Calculated properties

Ag$_{3}$Rh$_{3}$Ni$_{6}$Al$_{4}$ (space group Cm, no. 8) | r2SCAN | heat of formation -0.24 eV/atom
Li$_{2}$PbSnS$_{2}$Se$_{2}$ (space group P$\bar{4}$2$_{1}$m, no. 113) | PBEsol | heat of formation -0.78 eV/atom
ScPdGa (space group P$\bar{6}$m2, no. 187) | PBEsol | heat of formation -0.83 eV/atom
tetragonal Nb$_{4}$N$_{3}$ | RPA@r2SCAN | heat of formation -1.07 eV/atom
Co$_{3}$NiAl$_{2}$ (space group Cm, no. 8) | TM (remark: doubtful: it includes the strain energy of another functional's geometry) | heat of formation -0.21 eV/atom
SrTiV2O8 (space group P-3m1), started as P-3m1 | HSE06 | heat of formation -2.86 eV/atom
NaAu$_{3}$ZrSe$_{2}$S$_{2}$ (space group Cmm2, no. 35) | PBEsol | heat of formation -0.63 eV/atom
Ni$_{2}$CuSn (space group P4/mmm, no. 123) | PET-OMat-S (machine-learned potential) | heat of formation -0.12 eV/atom
IrB2 (space group Pmmn) | WC (remark: doubtful: it includes the strain energy of another functional's geometry) | heat of formation -0.11 eV/atom
Rb$_{2}$TiWN$_{4}$ (space group I$\bar{4}$, no. 82) | PBEsol | heat of formation -0.86 eV/atom
C$_{9}$Cl$_{5}$N (space group P$\bar{1}$, no. 2) | rVV10 | heat of formation 0.14 eV/atom
Hf$_{4}$C$_{2}$AsSe (space group P$\bar{6}$m2, no. 187) | TPSS (remark: doubtful: it includes the strain energy of another functional's geometry) | heat of formation -1.20 eV/atom
TaCu$_{2}$ (space group I4/mmm, no. 139) | HSE06 | heat of formation 0.17 eV/atom
Ag$_{2}$HfSSe$_{2}$ (space group C2/m, no. 12) | MACE-MPA-0 (machine-learned potential) | heat of formation -0.70 eV/atom
Cd$_{3}$LaZr$_{2}$ (space group P4/mmm, no. 123) | HSE06 (remark: doubtful: it includes the strain energy of another functional's geometry) | heat of formation -0.14 eV/atom
Bi2Si2O7 (space group C2/m) | r2SCAN | heat of formation -2.28 eV/atom